We ran hybrid DFT (HSE06) on Li replacing Hg (Li_Hg) in Hg2Te3Zn (Cc) (Wyckoff position 4a (0, 0.08, 0)) and found that its (-1/0) defect level above the top of the valence band is 0.01 eV and its (-1/0) defect level below the bottom of the conduction band is 0.65 eV.
We ran r²SCAN+rVV10 with HSE06 band edges on F on Se's site in Sb2Se3 (C2/m) (site 4i at 0.12 0 0.96) and found that its (-1/+1) defect level above the top of the valence band is 0.64 eV and its (-1/+1) defect level below the bottom of the conduction band is 0.20 eV.
When N replacing Te (N_Te) in digallium pentatelluride (I4/m) (Wyckoff site 8h, x = 0.19, y = 0.33, z = 0) is calculated with hybrid DFT (HSE06), the (-1/0) defect level above the top of the valence band is 0.01 eV and the (-1/0) defect level below the bottom of the conduction band is 1.50 eV.
We ran r²SCAN with HSE06 band edges on a vacant Rb site (Va_Rb) in F6Rb2Th (P-62m) (remark: further charges may be stable) and found that its (-1/0) defect level above the top of the valence band is 2.41 eV and its (-1/0) defect level below the bottom of the conduction band is 6.31 eV.
When C on O's site in AlSiO3 (P-31m) is calculated with hybrid DFT (HSE06), the (-2/-1) defect level above the top of the valence band is 4.85 eV and the (-2/-1) defect level below the bottom of the conduction band is 1.96 eV.
When Li on Zn's site in Cu2ZnSnS4 (I-4) is calculated with r²SCAN with HSE06 band edges, the (-1/0) defect level above the top of the valence band is 0.06 eV and the (-1/0) defect level below the bottom of the conduction band is 1.25 eV.
We ran r²SCAN+rVV10 with HSE06 band edges on interstitial S in Sr4Se3S (P4/mmm) and found that its (0/+1) defect level above the top of the valence band is 0.18 eV, its (0/+1) defect level below the bottom of the conduction band is 2.92 eV, its (-2/0) defect level above the top of the valence band is 2.84 eV and its (-2/0) defect level below the bottom of the conduction band is 0.27 eV.
We ran DD-RSH-CAM on Si on Al's site in Cu2Al2SeS3 (C2) (remark: further charges may be stable) and found that its (-1/+1) defect level above the top of the valence band is 2.76 eV and its (-1/+1) defect level below the bottom of the conduction band is 0.85 eV.
When H in an interstitial position (H_i) in kyanite (Al2O5Si) is calculated with DD-RSH-CAM, the (-1/+1) defect level above the top of the valence band is 6.54 eV and the (-1/+1) defect level below the bottom of the conduction band is 3.45 eV.
We ran PBE0 on Si on Hf's site next to Ta on Hf's site in HfO2 (Pca21) (remark: some electrons of Si_Hf–Ta_Hf(-4) may be the host's own; some electrons of Si_Hf–Ta_Hf(-6) may be the host's own; Si_Hf–Ta_Hf(-6) may not be converged; the host may rearrange around Si_Hf–Ta_Hf(-6); the host may rearrange around Si_Hf–Ta_Hf(-4)) and found that its (-6/-4) defect level above the top of the valence band is 6.12 eV.
When Ru on Al's site in wurtzite AlN (P63mc) is calculated with hybrid DFT (HSE06), the (+1/+2) defect level above the top of the valence band is 0.77 eV, the (+1/+2) defect level below the bottom of the conduction band is 4.83 eV, the (0/+1) defect level above the top of the valence band is 2.74 eV, the (0/+1) defect level below the bottom of the conduction band is 2.86 eV, the (-1/0) defect level above the top of the valence band is 3.44 eV and the (-1/0) defect level below the bottom of the conduction band is 2.16 eV.
We ran r²SCAN with HSE06 band edges on S replacing O (S_O) in magnesium peroxide (Pa-3) (remark: further charges may be stable) and found that its (0/+1) defect level above the top of the valence band is 1.47 eV and its (0/+1) defect level below the bottom of the conduction band is 4.89 eV.